crystal, symmetry, system, functional, surface energy [J/m²]
orthorhombic Ag3Sb(0 0 1) surface, Pmmn, -, DFT (r2SCAN), 0.46
tetragonal MnFe5Al6(1 0 6) surface, P4/mmm, -, DFT (r2SCAN), 1.61
L21 Pd2TiIn(3 3 1) surface, -, -, DFT (r2SCAN), 1.53
rhombohedral Pb4Hf3TeO13(10-17) surface, R3m, -, DFT (r2SCAN), 1.03
tetragonal CaAl2SnAs4(1 0 2) surface, I-42m, -, r2SCAN+rVV10, 0.71
orthorhombic TiW5(1 3 1) surface, Cmmm, -, DFT (r2SCAN), 3.26
tetragonal Sc3ZrO(1 1 1) surface, P4/mmm, -, DFT (r2SCAN), 1.26
cubic Y3AlN(1 0 0) surface, Pm-3m, -, DFT (r2SCAN), 1.20
orthorhombic barium metaniobate (BaNb2O6), C2221, (0 1 0) surface plane, DFT (r2SCAN), 1.00
rhombohedral Ba2BiSbO6(10-14) surface, R-3, -, DFT (r2SCAN), 0.70
tetragonal indium monosulfide (InS), I4/mmm, (1 0 1) surface plane, DFT (r2SCAN), 0.29
olivine-type lithium manganese arsenate(1 0 1) surface, -, -, r2SCAN+U, 0.68